DFT results

[DFT-LDA] Ca2MgPd2 (Immm), +0.8% biaxial strain in the (001) plane: density of states within about 0.2 eV of the Fermi level = 0.409 states/eV per atom, energy relative to the unstrained cell = 1.259 meV/atom, mean in-plane stress, positive in tension = 1.137 GPa
[DFT-LDA] Ru2W2CN (Pm, #6): volume = 11.3 Å³ per atom
[HISS+SOC] AlAgCl3Br (P1, #1), in the AgGaCl3Br lattice: calculated band gap = 5.58 eV
[PET-OMat-S+D3(BJ) (machine-learned potential)] Mg2BaSeS2 (Immm, #71), under uniaxial strain of +3% in the [001] direction: volume = 24.0 Å³ per atom
[r2SCAN meta-GGA] Mg3SrO4 (Cmmm, #65): energy of formation = -2.78 eV per atom
[DFT (PBEsol)] ordered PbGe0.5Si3.5 (Imm2, #44): elastic Debye temperature = 324.8 K
[r2SCAN meta-GGA] SrClBr (R-3m): calculated band gap = 5.32 eV
[PET-OMat-S (machine-learned potential)] Sn5Ge4Pb3 (Cm, #8): energy of formation = 0.15 eV per atom